Calculated properties

- Bi3Cr2O12Sc [No. 15]: r2SCAN Sc-site V_zz -4.38 ×10²¹ V/m², quadrupole asymmetry parameter for scandium 0.18, magnitude of e²qQ/h at the Sc site 23.3 MHz, highest NQR transition frequency for Sc 4.98 MHz, Cr-site V_zz 1.84 ×10²¹ V/m², quadrupole asymmetry parameter for chromium 0.87
- Rh2ScSn [No. 123]: r2SCAN Sn-site V_zz 7.00 ×10²¹ V/m², quadrupole asymmetry parameter for tin 0.00